Benchmark for rock-salt EuSe (Fm-3m)

### Static dielectric constant
| source | value | notes |
|---|---|---|
| HSE06+D3 | 12.7 | calculated |
| DFT-HSE06 | 13 | calculated |
| PBE0 | 12.8 | calculated |
| HSEsol | 13.2 | calculated |
| expt. | 9.4 | - |

### Electronic dielectric constant
| source | value | notes |
|---|---|---|
| HSE06+D3 | 6.77 | calculated |
| HSEsol | 6.74 | calculated |
| PBE0 | 5.87 | calculated |
| DFT-HSE06 | 6.03 | calculated |
| expt. | 5 | - |
| expt. | 5.35 | cubic |
| expt. | 5.3 | cubic |

### LO phonon
| source | value | notes |
|---|---|---|
| HSE06+D3 | 185 cm⁻¹ | calculated |
| DFT-HSE06 | 175 cm⁻¹ | calculated |
| HSEsol | 178 cm⁻¹ | calculated |
| PBE0 | 176 cm⁻¹ | calculated |
| expt. | 182 cm⁻¹ | face centered cubic |
| expt. | 189 cm⁻¹ | cubic, 2 K, IR measurement |
| expt. | 176 cm⁻¹ | cubic, 4.2 K, Raman scattering |